Calculated properties

Li3SbO4 (#13) by Boltzmann equation in r2SCAN -> Wigner coherence term as a fraction of the total lattice thermal conductivity at room temperature (r2SCAN, Boltzmann transport) 11.54 %, lattice thermal conductivity anisotropy ratio κ_max/κ_min at room temperature (BTE, r2SCAN) 1.38, κ_lat along the lowest-conductivity axis (T = 300 K, BTE, r²SCAN) 3.84 W/mK, average phonon broadening relative to mode frequency at room temperature from the BTE with the r2SCAN functional 3.99 %, orientationally averaged κ_lat at room temperature from r2SCAN 4.45 W/mK
Sc5SbTe4 (#87) by r2SCAN+rVV10 -> crystal density 5.64 g/cc, decomposition energy ΔE_d (compound minus competing phases) 54 meV/atom, cohesive energy of the solid 4.64 eV per atom, density of states at the Fermi level 0.68 per eV per atom